{"formula": "NiN2S2", "sg": "C2/m, monoclinic", "case": "neutral nitrogen vacancy (VN), cell size N_atoms = 35", "xc": "r²SCAN", "remark": "doubtful: the moment doesn't fit the electron count, so bands are partly filled on this k-mesh", "net spin moment of the cell [μB]": 0.556, "largest spin moment on one atom [μB]": 0.120}
{"formula": "Rb3IrO4 (rubidium iridium oxide)", "sg": "I4/mmm, tetragonal", "case": "rhodium-for-iridium substitution (RhIr), 1-in-4 replacement", "xc": "r²SCAN", "net spin moment of the cell [μB]": 8, "largest spin moment on one atom [μB]": 0.993}
{"formula": "CaTe3O8", "sg": "C2/c, monoclinic", "case": "phosphorus-for-oxygen substitution (PO) (site 2 of 4), 1-in-16 replacement", "xc": "MGGAC", "net spin moment of the cell [μB]": 1.002, "largest spin moment on one atom [μB]": 0.343}
{"formula": "Ag2ZnSiO4", "sg": "Pc, monoclinic", "case": "nickel-for-silicon substitution (NiSi), 1-in-4 replacement", "xc": "AK13", "net spin moment of the cell [μB]": 4, "largest spin moment on one atom [μB]": 1.916}
{"formula": "CaMoO4 (calcium molybdenum oxide)", "sg": "C2/c, monoclinic", "case": "scandium-for-molybdenum substitution (ScMo), 1-in-4 replacement", "xc": "r²SCAN-L", "net spin moment of the cell [μB]": 3, "largest spin moment on one atom [μB]": 0.632}
{"formula": "Cd3InAlO6 (cadmium indium aluminum oxide)", "sg": "R3m, rhombohedral", "case": "neutral cadmium vacancy (VCd) (site 1 of 3), cell size N_atoms = 33", "xc": "AM05", "net spin moment of the cell [μB]": 2, "largest spin moment on one atom [μB]": 0.467}
{"formula": "In2Ga3Al2Sb7 (indium gallium aluminum antimonide)", "sg": "Imm2, orthorhombic", "case": "neutral aluminum interstitial (Al(i)), cell size N_atoms = 28", "xc": "rev-vdW-DF2", "remark": "doubtful", "net spin moment of the cell [μB]": 0.000, "largest spin moment on one atom [μB]": 0.000}
{"formula": "NiB2SiO6", "sg": "R-3, rhombohedral", "case": "bismuth-for-nickel substitution (BiNi), 1-in-7 replacement", "xc": "r²SCAN", "net spin moment of the cell [μB]": 11, "largest spin moment on one atom [μB]": 1.623}
{"formula": "Mg2Zn2Se3Te", "sg": "Cm, monoclinic", "case": "antimony-for-selenium substitution (SbSe) (next to 1 Mg and 3 Zn), 1-in-12 replacement", "xc": "r²SCAN", "net spin moment of the cell [μB]": 1, "largest spin moment on one atom [μB]": 0.263}
{"formula": "BaRuSbO6", "sg": "P312, trigonal", "case": "neutral barium interstitial (Ba(i)), cell size N_atoms = 27", "xc": "r²SCAN", "net spin moment of the cell [μB]": 7, "largest spin moment on one atom [μB]": 1.958}
{"formula": "Co2In3 intermetallic", "sg": "P-3m1, trigonal", "case": "neutral indium vacancy (VIn) (11-fold site), cell size N_atoms = 30", "xc": "HISS", "remark": "doubtful", "net spin moment of the cell [μB]": 20.04}
{"formula": "perovskite RbUO3", "case": "sodium-for-rubidium substitution (NaRb), 1-in-8 replacement", "xc": "TASK", "net spin moment of the cell [μB]": 8.001, "largest spin moment on one atom [μB]": 1.151}
{"formula": "titanite-type CaAlSiO4F", "case": "indium-for-silicon substitution (InSi), 1-in-4 replacement", "xc": "r²SCAN+rVV10", "net spin moment of the cell [μB]": 1, "largest spin moment on one atom [μB]": 0.407}
{"formula": "ilmenite LiNbO3", "case": "phosphorus-for-oxygen substitution (PO), 1-in-24 replacement", "xc": "vdW-DF-cx", "net spin moment of the cell [μB]": 1, "largest spin moment on one atom [μB]": 0.603}
{"formula": "BiN9", "sg": "P-1", "case": "C substituting for N (site 1 of 9), 1 in 36", "xc": "DFT-LDA", "net spin moment of the cell [μB]": 1, "largest spin moment on one atom [μB]": 0.175}
{"formula": "AgNCO", "sg": "P21/m", "case": "Cr substituting for Ag, 1 in 8", "xc": "r²SCAN", "net spin moment of the cell [μB]": 5, "largest spin moment on one atom [μB]": 3.638}
{"formula": "Ga2Al3As5 (gallium aluminum arsenide)", "sg": "Cm, monoclinic", "case": "neutral arsenic vacancy (VAs) (site 1 of 5), cell size N_atoms = 30", "xc": "WC", "remark": "doubtful", "net spin moment of the cell [μB]": 0.001, "largest spin moment on one atom [μB]": 0.000}
{"formula": "Cs2VF4 (cesium vanadium fluoride)", "sg": "I4/mmm, tetragonal", "case": "oxygen-for-fluorine substitution (O(F)) (next to 1 V), 1-in-20 replacement", "xc": "GGA-PBEsol", "remark": "not the ground state", "net spin moment of the cell [μB]": 14, "largest spin moment on one atom [μB]": 2.310}
{"formula": "Cd2GeSiP4", "sg": "I-4", "case": "Sn substituting for P, 1 in 20", "xc": "r²SCAN+D3(BJ)", "net spin moment of the cell [μB]": 1, "largest spin moment on one atom [μB]": 0.123}
{"formula": "KMnF3 (potassium manganese fluoride)", "sg": "Pnma, orthorhombic", "case": "oxygen-for-fluorine substitution (OF) (3-fold site), 4.17% O doping", "xc": "r²SCAN+rVV10", "remark": "not the ground state", "net spin moment of the cell [μB]": 39, "largest spin moment on one atom [μB]": 4.390}
{"formula": "Ga7P3As2Sb2", "sg": "Cm, monoclinic", "case": "neutral phosphorus vacancy (VP) (site 2 of 3), cell size N_atoms = 42", "xc": "HSE", "remark": "doubtful: the moment doesn't fit the electron count, so bands are partly filled on this k-mesh", "net spin moment of the cell [μB]": 1.5, "largest spin moment on one atom [μB]": 0.082}
{"formula": "Rb3LaCl6", "sg": "R-3", "case": "S substituting for Cl, 1 in 18", "xc": "vdW-DF2", "net spin moment of the cell [μB]": 1, "largest spin moment on one atom [μB]": 0.866}
{"formula": "Na2AcYSe4", "sg": "P2/m", "case": "neutral Ac vacancy, 32-atom cell", "xc": "AK13", "net spin moment of the cell [μB]": 3, "largest spin moment on one atom [μB]": 0.350}
{"formula": "NaBa3SbO6", "sg": "R-3c", "case": "neutral Sb vacancy, 44-atom cell", "xc": "r²SCAN", "net spin moment of the cell [μB]": 5, "largest spin moment on one atom [μB]": 0.769}